Computed values

Formula & System & Theory & Remark & Result \\
\hline
amorphous In-Ga-Zn-O (In:Ga:Zn = 1:1:4) & metal with a share of the trapped electrons at an O vacancy holding one H (charge -1; with two electrons trapped on metals) & HSE06 ΔSCF on r²SCAN geometries & not checked against measurements; a learned potential made the glass; without the cell's charged background, about 0.2 eV higher per unit of positive charge; most sites may ionize in a larger cell; some sites include a lasting rearrangement of the glass; most sites are probably less stable than at charge +1 & In 3d XPS binding-energy shift from the element's average in the defect-free film (mean over 15 In-occupied sites) -0.57 eV; lowest In 3d binding energy shift among 15 In sites with respect to the In average in the defect-free film -1.16 eV; In 3d BE shift vs. the defect-free film's In mean (highest of 15 sites occupied by In) -0.02 eV; mean shift in In 3d core-electron binding energy (ΔCEBE) across the 5 sites whose first coordination shell is 3 O, measured from the In average in the defect-free film -0.52 eV; mean shift in In 3d core-electron binding energy (ΔCEBE) across the 7 sites whose first coordination shell is 4 O, measured from the In average in the defect-free film -0.66 eV; Zn 2p XPS binding-energy shift from the element's average in the defect-free film (mean over 14 Zn-occupied sites) -0.04 eV \\
amorphous In-Ga-Zn oxide (In:Ga:Zn = 10:1:1) & In atom (with a share of the trapped electrons; neighbours O at 2.19, 2.19, 2.20 and 2.24 Å; nearest metal In at 3.01 Å; 2.76 Å from the defect) at interstitial H (charge -1; as a hydroxyl; nearest metals Ga at 2.7 Å, Zn at 2.7 Å, In at 2.8 Å, In at 3.0 Å and In at 3.2 Å) & HSE06 ΔSCF on r²SCAN geometries & not checked against measurements; a learned potential made the glass; it may ionize in a larger cell; metals trap two of the electrons, and in HSE06 such forms are almost never as stable as charge +1; includes a lasting rearrangement of the glass; without the cell's charged background, about 0.2 eV higher per unit of positive charge & In 3d binding energy relative to the average for indium in the defect-free film -0.33 eV \\
amorphous In-Ga-Zn-O (In:Ga:Zn = 3:1:1) & In atom (neighbours O at 2.02, 2.02, 2.13 and 2.17 Å; nearest metal Zn at 3.23 Å; 2.23 Å from the defect) at an O vacancy (charge +2; the missing O was bonded to 2 In and 2 Zn; nearest metals Zn at 2.1 Å, In at 2.2 Å, In at 2.4 Å, Zn at 3.1 Å and In at 3.8 Å) & LAK ΔSCF on r²SCAN geometries & not checked against measurements; a learned potential made the glass; without the cell's charged background, about 0.2 eV higher per unit of positive charge & In 3d binding energy relative to the average for indium in the defect-free film 0.79 eV \\
amorphous In-Ga-Zn oxide (In:Ga:Zn = 4:1:1) & In atom (neighbours O at 2.06, 2.10, 2.14, 2.19 and 2.45 Å; nearest metal In at 3.09 Å; 2.26 Å from the defect) at an O vacancy (charge +2; the missing O was bonded to 3 In; nearest metals In at 2.3 Å, In at 2.5 Å, In at 2.8 Å, In at 3.0 Å and In at 3.1 Å) & HSE06 ΔSCF on r²SCAN geometries & not checked against measurements; a learned potential made the glass; without the cell's charged background, about 0.2 eV higher per unit of positive charge & In 3d binding energy relative to the average for indium in the defect-free film 0.75 eV \\
amorphous indium gallium oxide with an atomic In:Ga ratio of 1:1 & In atom (neighbours O at 2.03, 2.08, 2.22 and 2.22 Å; H at 1.82 Å; nearest metal Ga at 2.92 Å; 1.82 Å from the defect) at an O vacancy holding one H (charge +1; as H on metal; the missing O was bonded to 3 In and 1 Ga; nearest metals In at 2.0 Å, In at 2.1 Å, Ga at 2.4 Å, In at 2.6 Å and In at 3.8 Å) & HSE06 ΔSCF on r²SCAN geometries & not checked against measurements; a learned potential made the glass; without the cell's charged background, about 0.2 eV higher per unit of positive charge & In 3d binding energy relative to the average for indium in the defect-free film 0.31 eV \\
amorphous In-Zn oxide (In:Zn = 2:1) & In atom (neighbours O at 2.02, 2.08, 2.16 and 2.18 Å; H at 1.85 Å; nearest metal In at 3.17 Å; 1.85 Å from the defect) at an O vacancy with one H 3.1 Å away (charge -1; as H on metal; the missing O was bonded to 3 In; the metals nearest to the vacant site are In at 1.5 Å, In at 2.1 Å, In at 2.4 Å, Zn at 2.4 Å and In at 3.6 Å) & LAK ΔSCF on r²SCAN geometries & not checked against measurements; a learned potential made the glass; it may ionize in a larger cell; metals trap two of the electrons, and in HSE06 such forms are almost never as stable as charge +1; includes a lasting rearrangement of the glass; without the cell's charged background, about 0.2 eV higher per unit of positive charge & In 3d binding energy relative to the average for indium in the defect-free film -0.19 eV \\
amorphous In-Ga-Zn-O (In:Ga:Zn = 2:1:1) & nearest metal to an H on metal at an O vacancy holding two H (charge 0) & r²SCAN ΔSCF & not checked against measurements; a learned potential made the glass; some sites include a lasting rearrangement of the glass & In 3d XPS binding-energy shift from the element's average in the defect-free film (mean over 8 In-occupied sites) 0.20 eV; lowest In 3d binding energy shift among 8 In sites with respect to the In average in the defect-free film -0.14 eV \\
amorphous In-Ga-Zn-O (In:Ga:Zn = 2:3:1) & In atom (with a share of the trapped electrons; neighbours O at 2.12, 2.14, 2.16 and 2.42 Å; nearest metal Ga at 2.80 Å; 2.63 Å from the defect) at interstitial H (charge -1; as a hydroxyl; nearest metals Zn at 2.4 Å, Zn at 2.5 Å, In at 2.6 Å, Ga at 2.9 Å and Ga at 3.3 Å) & LAK ΔSCF on r²SCAN geometries & not checked against measurements; a learned potential made the glass; metals trap two of the electrons, and in HSE06 such forms are almost never as stable as charge +1; includes a lasting rearrangement of the glass; without the cell's charged background, about 0.2 eV higher per unit of positive charge & In 3d binding energy relative to the average for indium in the defect-free film -0.23 eV \\
amorphous In-Ga-Zn-O (In:Ga:Zn = 3:2:1) & In atom (neighbours O at 2.12, 2.12, 2.14, 2.18 and 2.19 Å; nearest metal In at 3.10 Å; 3.3 Å from the defect) at interstitial H (charge +1; as a hydroxyl; nearest metals In at 2.4 Å, In at 2.6 Å, Ga at 3.0 Å, In at 3.1 Å and In at 3.3 Å) & LAK ΔSCF on r²SCAN geometries & not checked against measurements; a learned potential made the glass; without the cell's charged background, about 0.2 eV higher per unit of positive charge & In 3d binding energy relative to the average for indium in the defect-free film 0.29 eV \\
amorphous indium gallium oxide with an atomic In:Ga ratio of 1:2 & In atom (with a share of the trapped electrons; neighbours O at 2.05, 2.16, 2.40 and 2.50 Å; nearest metal In at 2.78 Å; 4.28 Å from the defect) at interstitial H (charge -1; as a hydroxyl; nearest metals Ga at 2.4 Å, Ga at 2.6 Å, In at 2.6 Å, Ga at 2.7 Å and In at 3.0 Å) & r²SCAN ΔSCF & not checked against measurements; a learned potential made the glass; metals trap two of the electrons, and in HSE06 such forms are almost never as stable as charge +1; without the cell's charged background, about 0.2 eV higher per unit of positive charge & In 3d binding energy relative to the average for indium in the defect-free film -0.65 eV \\
amorphous HfO2 on amorphous In3GaZn2O8 & In atom (bonded to 3 O at 2.15 to 2.45 Å; 1.6 Å from the defect's centre; 0.5 Å into the amorphous In3GaZn2O8 from the interface) at an O vacancy (charge 0; 0.7 Å into the amorphous In3GaZn2O8 from the interface) in a stack & r²SCAN ΔSCF on HSE06 geometries & atoms' shifts narrowly missed their lab check; one small model of the interface & In 3d core-level shift with respect to the mean binding energy in the interior of a-In3GaZn2O8 without the defect -0.14 eV \\
amorphous indium gallium oxide with an atomic In:Ga ratio of 3:1 & In atom (with a share of the trapped electrons; neighbours O at 2.06, 2.12, 2.18 and 2.38 Å; nearest metal In at 2.71 Å; 3.91 Å from the defect) at interstitial H (charge -1; as a hydroxyl; nearest metals In at 2.4 Å, Ga at 2.6 Å, In at 2.6 Å, In at 2.7 Å and In at 2.8 Å) & r²SCAN ΔSCF & not checked against measurements; a learned potential made the glass; it may ionize in a larger cell; metals trap two of the electrons, and in HSE06 such forms are almost never as stable as charge +1; without the cell's charged background, about 0.2 eV higher per unit of positive charge & In 3d binding energy relative to the average for indium in the defect-free film -0.85 eV \\
amorphous In-Ga-Zn-O (In:Ga:Zn = 2:1:3) & nearest metal to an H on metal at an O vacancy holding one H (charge -1; with two electrons trapped on metals) & r²SCAN ΔSCF & not checked against measurements; a learned potential made the glass; without the cell's charged background, about 0.2 eV higher per unit of positive charge; most sites may ionize in a larger cell; some sites aren't minima in HSE06; some sites include a lasting rearrangement of the glass; most sites are probably less stable than at charge +1 & mean core-level binding-energy shift ΔE_B of In 3d (3 sites bonded to 4 O and 1 H, zero at the In average of the defect-free film) -0.03 eV; mean core-level binding-energy shift ΔE_B of In 3d (5 sites bonded to 5 O and 1 H, zero at the In average of the defect-free film) -0.22 eV; Zn 2p XPS binding-energy shift from the element's average in the defect-free film (mean over 11 Zn-occupied sites) 0.21 eV; lowest Zn 2p binding energy shift among 11 Zn sites with respect to the Zn average in the defect-free film -0.12 eV; Zn 2p BE shift vs. the defect-free film's Zn mean (highest of 11 sites occupied by Zn) 0.60 eV; mean core-level binding-energy shift ΔE_B of Zn 2p (8 sites bonded to 3 O and 1 H, zero at the Zn average of the defect-free film) 0.30 eV \\
amorphous In-Ga-Zn-O (In:Ga:Zn = 5:1:3) & In atom (with a share of the trapped electrons; neighbours O at 2.16, 2.17 and 2.57 Å; H at 1.74 Å; nearest metal In at 2.76 Å; 1.53 Å from the defect) at an O vacancy with one H 2.4 Å away (charge -1; as H on metal; the missing O was bonded to 2 In, 1 Ga and 1 Zn; the metals nearest to the vacant site are In at 1.5 Å, In at 1.8 Å, Zn at 2.6 Å, Ga at 2.9 Å and Zn at 3.7 Å) & HSE06 ΔSCF on r²SCAN geometries & not checked against measurements; a learned potential made the glass; it may ionize in a larger cell; metals trap two of the electrons, and in HSE06 such forms are almost never as stable as charge +1; without the cell's charged background, about 0.2 eV higher per unit of positive charge & In 3d binding energy relative to the average for indium in the defect-free film -0.64 eV \\
amorphous Al2O3 on amorphous InGaZn4O7 & In atom (bonded to 4 O at 2.02 to 2.14 Å and 1 F at 2.10 Å; bonded to the added F; 2.7 Å into the amorphous InGaZn4O7 from the interface) at an O vacancy with added F (charge +1; 1.0 Å into the amorphous InGaZn4O7 from the interface) in a stack & r²SCAN ΔSCF on HSE06 geometries & atoms' shifts narrowly missed their lab check; one small model of the interface; includes a wider rearrangement of the stack & In 3d core-level shift with respect to the mean binding energy in the interior of a-InGaZn4O7 without the defect 0.54 eV \\
diamond-cubic Ge & H in an interstitial position next to In on a lattice site (H_i–In_Ge), at the measured lattice, charge 0, atom: In with 1 H at 1.88 Å and 3 Ge at 2.52 to 2.55 Å, part of the defect & PBEsol ΔSCF on r²SCAN geometries & such values missed their lab check, which had only other elements; one k-point can split like atoms by about 0.3 eV & In 3d XPS chemical shift vs. In on the Ge site (q = -1) 0.66 eV \\
HfO2 on InGaZnO4 (both amorphous) & In atom (bonded to 4 O at 2.01 to 2.18 Å; 2.4 Å from the defect's centre; 1.5 Å into the amorphous InGaZnO4 from the interface) at an O vacancy (charge 0; 2.4 Å into the amorphous InGaZnO4 from the interface) in a stack & PBEsol ΔSCF on HSE06 geometries & atoms' shifts narrowly missed their lab check; one small model of the interface; includes a wider rearrangement of the stack; atoms move off their sites & In 3d core-level shift relative to the same atom in the defect-free structure 0.07 eV; initial-state contribution to the In 3d core-level shift relative to the same atom without the defect 0.19 eV; final-state contribution to the In 3d core-level shift relative to the same atom without the defect -0.12 eV \\
amorphous In-Ga-Zn-O (In:Ga:Zn = 1:1:2) & random atom, defect-free & HSE06 ΔSCF on r²SCAN geometries & not checked against measurements; a learned potential made the glass & In 3d XPS binding-energy shift from the element's mean in the defect-free film (16-site average) -0.12 eV; ΔBE(In 3d) relative to the In mean in the defect-free film (min of 16 sites) -0.62 eV; In 3d chemical shift with respect to the average In 3d binding energy in the defect-free film, highest of 16 sites 0.27 eV; site-to-site variation (1σ) in the In 3d core-level shift across 16 sites 0.24 eV; mean shift in In 3d core-electron binding energy (ΔCEBE) across the 5 sites whose first coordination shell is 5 O, measured from the In average in the defect-free film 0.06 eV; mean shift in In 3d core-electron binding energy (ΔCEBE) across the 11 sites whose first coordination shell is 6 O, measured from the In average in the defect-free film -0.20 eV \\
amorphous Al2O3 on cubic bixbyite In2O3(001) & In atom (bonded to 5 O at 2.08 to 2.26 Å; 2.7 Å from the defect's centre; 0.8 Å into the bixbyite In2O3 from the interface) at an O vacancy with added F (charge +1; 1.4 Å into the amorphous Al2O3 from the interface) in a stack & HSE06 ΔSCF & atoms' shifts narrowly missed their lab check; one small model of the interface & In 3d core-level shift relative to the same atom in the defect-free structure 0.68 eV \\
amorphous In-Ga oxide (In:Ga = 2:1) & In atom (neighbours O at 2.11, 2.11, 2.15, 2.21 and 2.55 Å; H at 1.79 Å; nearest metal Ga at 3.10 Å; 1.79 Å from the defect) at interstitial H (charge -1; as H on metal; nearest metals In at 1.8 Å, In at 1.8 Å, Ga at 3.0 Å, Ga at 3.1 Å and In at 3.3 Å) & r²SCAN ΔSCF & not checked against measurements; a learned potential made the glass; usually not the lowest form at this charge; without the cell's charged background, about 0.2 eV higher per unit of positive charge & In 3d binding energy relative to the average for indium in the defect-free film -0.26 eV \\
amorphous In-Ga-Zn oxide (In:Ga:Zn = 5:1:6) & In atom (with a share of the trapped electrons; neighbours O at 2.06, 2.17, 2.35 and 2.48 Å; nearest metal In at 2.73 Å; 4.89 Å from the defect) at interstitial H (charge -1; as a hydroxyl; nearest metals Zn at 2.6 Å, In at 2.7 Å, Ga at 2.8 Å, Zn at 2.8 Å and In at 2.8 Å) & r²SCAN ΔSCF & not checked against measurements; a learned potential made the glass; it may ionize in a larger cell; metals trap two of the electrons, and in HSE06 such forms are almost never as stable as charge +1; without the cell's charged background, about 0.2 eV higher per unit of positive charge & In 3d binding energy relative to the average for indium in the defect-free film -0.51 eV \\
amorphous In-Ga-Zn-O (In:Ga:Zn = 1:4:1) & In atom (neighbours O at 2.05, 2.11, 2.12, 2.16 and 2.19 Å; nearest metal Zn at 2.91 Å), quenched structure 8, no defects & r²SCAN ΔSCF & not checked against measurements; a learned potential made the glass & In 3d binding energy relative to the average for indium in the defect-free film -0.38 eV \\
HfO2 on InGaZn4O7 (both amorphous) & In atom (bonded to 4 O at 2.15 to 2.28 Å; 1.9 Å from the defect's centre; 4.1 Å into the amorphous InGaZn4O7 from the interface) at an O vacancy (charge 0; 5.5 Å into the amorphous InGaZn4O7 from the interface) in a stack & HSE06 ΔSCF & atoms' shifts narrowly missed their lab check; one small model of the interface & In 3d core-level shift with respect to the mean binding energy in the interior of a-InGaZn4O7 without the defect -0.05 eV \\
amorphous indium gallium oxide with an atomic In:Ga ratio of 1:5 & In atom (with a share of the trapped electrons; neighbours O at 2.11, 2.13, 2.18, 2.42 and 2.43 Å; nearest metal Ga at 2.63 Å; 3.1 Å from the defect) at interstitial H (charge -1; as a hydroxyl; nearest metals Ga at 2.5 Å, Ga at 2.5 Å, Ga at 2.6 Å, Ga at 2.6 Å and Ga at 2.9 Å) & LAK ΔSCF on r²SCAN geometries & not checked against measurements; a learned potential made the glass; metals trap two of the electrons, and in HSE06 such forms are almost never as stable as charge +1; includes a lasting rearrangement of the glass; without the cell's charged background, about 0.2 eV higher per unit of positive charge & In 3d binding energy relative to the average for indium in the defect-free film -0.51 eV \\
amorphous In-Zn oxide (In:Zn = 5:1) & In atom (with a share of the trapped electrons; neighbours O at 2.13, 2.15, 2.34 and 2.54 Å; nearest metal In at 2.93 Å; 1.7 Å from the defect) at an O vacancy holding one H (charge -1; as H on metal; the missing O was bonded to 3 In; nearest metals In at 1.7 Å, In at 1.9 Å, In at 2.3 Å, Zn at 3.0 Å and In at 3.8 Å) & HSE06 ΔSCF on r²SCAN geometries & not checked against measurements; a learned potential made the glass; it may ionize in a larger cell; metals trap two of the electrons, and in HSE06 such forms are almost never as stable as charge +1; without the cell's charged background, about 0.2 eV higher per unit of positive charge & In 3d binding energy relative to the average for indium in the defect-free film -0.56 eV \\
amorphous HfO2 on amorphous InGa3Zn2O8 & In atom (bonded to 5 O at 2.05 to 2.26 Å; 2.3 Å from the defect's centre; 1.3 Å into the amorphous InGa3Zn2O8 from the interface) at an O vacancy with added 2 F (charge 0; 0.3 Å into the amorphous HfO2 from the interface) in a stack & r²SCAN ΔSCF on HSE06 geometries & atoms' shifts narrowly missed their lab check; one small model of the interface & In 3d core-level shift with respect to the mean binding energy in the interior of a-InGa3Zn2O8 without the defect -0.13 eV \\
amorphous In-Zn oxide (In:Zn = 1:2) & In atom (with a share of the trapped electrons; neighbours O at 2.14, 2.22, 2.24 and 2.46 Å; nearest metal Zn at 2.69 Å; 2.37 Å from the defect) at an O vacancy (charge 0; the missing O was bonded to 1 In and 3 Zn; nearest metals Zn at 1.7 Å, In at 2.4 Å, Zn at 2.4 Å, Zn at 2.7 Å and Zn at 3.0 Å) & HSE06 ΔSCF on r²SCAN geometries & not checked against measurements; a learned potential made the glass & In 3d binding energy relative to the average for indium in the defect-free film 0.02 eV \\
ZB InP & P vacancy defect next to a Be dopant on an In site (Vac_P–Be_In), charge 0, atom: In with 3 P at 2.60 to 2.66 Å and 1 In at 3.17 Å, 2.1 Å from the defect & r²SCAN ΔSCF & such values missed their lab check, which had only other elements; one k-point can split like atoms by about 0.3 eV & In 3d core-level shift relative to the perfect crystal -0.07 eV; initial-state In 3d binding-energy shift with respect to the pristine crystal 0.10 eV; screening contribution to the In 3d binding-energy shift with respect to the pristine crystal -0.17 eV \\
HfO2 on In2O3 (both amorphous) & In atom (bonded to 5 O at 2.13 to 2.23 Å; 4.7 Å from the defect's centre; 6.1 Å into the amorphous In2O3 from the other interface) at N on O's site with added H (charge +6; 4.6 Å into the amorphous In2O3 from the interface) in a stack & HSE06 ΔSCF & atoms' shifts narrowly missed their lab check; one small model of the interface; includes a wider rearrangement of the stack; an unsure alignment; atoms move off their sites & In 3d core-level shift with respect to the mean binding energy in the interior of a-In2O3 without the defect 0.88 eV \\
amorphous In-Zn oxide (In:Zn = 1:1) & In atom (neighbours O at 2.07, 2.07, 2.22 and 2.33 Å; H at 1.89 Å; nearest metal Zn at 3.08 Å; 1.89 Å from the defect) at an O vacancy holding two H (charge 0; as two H on metals; the missing O was bonded to 2 In and 2 Zn; nearest metals Zn at 2.0 Å, In at 2.1 Å, Zn at 2.5 Å, In at 2.7 Å and In at 3.4 Å) & LAK ΔSCF on r²SCAN geometries & not checked against measurements; a learned potential made the glass; the structure isn't a minimum in HSE06 & In 3d binding energy relative to the average for indium in the defect-free film 0.02 eV \\
a-SiO2/a-InGaZnO4 stack (model 2) & In atom (bonded to 6 O at 2.11 to 2.48 Å; 3.6 Å from the defect's centre; 0.3 Å into the amorphous InGaZnO4 from the interface) at an O vacancy with added H (charge +3; 0.6 Å into the amorphous InGaZnO4 from the interface) in a stack & r²SCAN ΔSCF on HSE06 geometries & atoms' shifts narrowly missed their lab check; one small model of the interface; includes a wider rearrangement of the stack; atoms move off their sites; the passivant doesn't stay bonded at the defect & In 3d core-level shift with respect to the mean binding energy in the interior of a-InGaZnO4 without the defect 1.31 eV \\
InGaZnO4 (amorphous, low density, 5.53 g/cm³) & In atom (neighbours O at 2.07, 2.08, 2.09, 2.11 and 2.20 Å; nearest metal In at 2.98 Å; 2.6 Å from the defect) at interstitial H (charge +1; as a hydroxyl; nearest metals In at 2.5 Å, In at 2.6 Å, Ga at 2.9 Å, In at 3.2 Å and In at 3.5 Å) & HSE06 ΔSCF on r²SCAN geometries & not checked against measurements; a learned potential made the glass; without the cell's charged background, about 0.2 eV higher per unit of positive charge & In 3d binding energy relative to the average for indium in the defect-free film 0.52 eV \\